With vdW-DF-cx, we obtain for the hafnium zirconium selenide HfZr3Se8 (space group No. 115) a computed electronic band gap of 0.4 eV. With HSE03, we obtain for Ge2N2O (space group No. 9) (+1% uniaxial strain along [010]) a computed electronic band gap of 3.8 eV. With r2SCAN+rVV10, we obtain for the tungsten molybdenum oxide WMoO6 (space group No. 38) (+3.38% shear strain between [010] and [001]) a computed electronic band gap of 1.6 eV. Calculations on ScHO2 (space group No. 194) with PBE0 yield a computed electronic band gap of 6.2 eV.